- Na3YCl6 in Fm-3m: DFT (PBE) (remark: doubtful: it includes the strain energy of another functional's geometry) energy relative to the P21/c phase 133.6 meV per atom